CS2 (P42/mnm) by HSE06+BSE => E_b^exc of the direct-exciton ground state 2.871 eV, excitation energy of the lowest-lying bright excitonic state 3.224 eV
Ta5Ir4Pd (P4/mmm) by PET-MAD-S 1.6 (machine-learned potential) => min. optical phonon freq. at Γ (imag. as negative) 36.91 cm⁻¹
TiRu6Ge6 (P6/mmm) by HSE06 hybrid DFT => magnetic moment per atom 0.34 Bohr magnetons per atom
AuPd2SnBi (P3m1) by MACE-MPA-0 (machine-learned potential) => C11 50.99 GPa, C12 58.48 GPa, C13 48.76 GPa, C33 61.98 GPa, C44 15.81 GPa
Ti3Fe4In (P4/mmm) by DFT (PBEsol) => E_f -0.31 eV atom⁻¹
Ti2Ta2Ru2Co3Ni3 (P1) by MACE-MPA-0 (machine-learned potential) (remark: doubtful: the cells may differ in a second way, such as a distortion that only some of them made, so their differences needn't come from the stated change) => ΔE relative to the R3m configuration 5.711 meV/atom
In3Ga4BP8 (P3m1) by PET-OMAD-S (machine-learned potential) => atomic volume 20.9 Å³ per atom
Co2B3 (P6_3/mmc) by HSE06 hybrid DFT => electronic DOS in a window of about ±0.2 eV centered on the Fermi energy 0.349 states/eV per atom
SrAu2Zn2 (P4/nmm) by MACE-MPA-0 (machine-learned potential) => atomic volume 22.1 Å³ per atom
Ti3Re8Al (P3m1) by DFT (PBEsol) => electronic DOS in a window of about ±0.4 eV centered on the Fermi energy 0.811 states/eV per atom
Sr2Cu2O5 (Pbam), +2.4% uniaxial strain along [100] by HSE06 hybrid DFT (remark: doubtful) => calculated electronic band gap 0.48 eV
Eu4MgZn3Ge4 (Imm2) by DFT (PBEsol) => min. optical phonon freq. at Γ (imag. as negative) -41.43 cm⁻¹
Sb2Te3 (R-3m) by r2SCAN-L (remark: doubtful) => electronic DOS in a window of about ±0.2 eV centered on the Fermi energy 0.301 states/eV per atom
NbSnPtTe6 (R3), +2% biaxial strain in the (0001) plane by r2SCAN+rVV10 => electronic DOS in a window of about ±0.2 eV centered on the Fermi energy 0.423 states/eV per atom, energy relative to the unstrained structure 5.737 meV/atom, mean in-plane stress σ_∥ (positive = tensile) 1.604 GPa
RbKNaP (P6_3mc) by SOGGA => harmonic mean of the directional hole effective masses 0.994 m_0, Hill shear modulus 10.43 GPa, modulus of elasticity (Hill average) 26.05 GPa, C11 35.49 GPa, C12 12.34 GPa
CaAgZnSi2 (I-4m2) by HSE06 hybrid DFT => B_0 77 GPa